{"compound": "interstitial O near the interface of SiO2 on Si3N4", "system": "3.0 Å into the amorphous SiO2 from interface 1, bonded to 2 Si at charge 0, bonded to 2 Si at charge -2", "method": "HISS", "remark": "one site in one model; a metastable level in HSE06; the defect moves or rebonds away from this site; its depth differs with its charge; the same calculation in HSE06 missed its lab check", "E_t − E_v (0/-1), a-Si3N4 [eV]": 2.06}